DFT results

single Rh adatom on free-standing graphene containing a reconstructed V2(555-777) divacancy, at its adsorption site
functional: r²SCAN+rVV10
remark: this method missed its lab check
distance from the sheet's mid-plane: 1.79 Å